First-principles data

Task: estimate the DFT-r2SCAN result for Ta3AlC (Cmcm).
Answer: atomic volume 15 Å^3/atom